DFT results

Sc3Te (Cmcm) / rMS-RPBEl (remark: doubtful: it includes the strain energy of another functional's geometry) / energy of formation -0.63 eV per atom
Ag5Al (P4/mmm), -1.5% uniaxial strain along [100] / HSE (remark: without LO-TO splitting) / top optical phonon 234 cm⁻¹